First-principles data

Within PBE0-D3(BJ), gaseous CdEt2 is found to have a Cd-C bond distance, center to ligand of 2.130 angstrom, a q(Cd) of the central atom, IAO of 1.08 e and an atoms-in-molecules (AIM) charge of the central Cd atom of 0.71 e.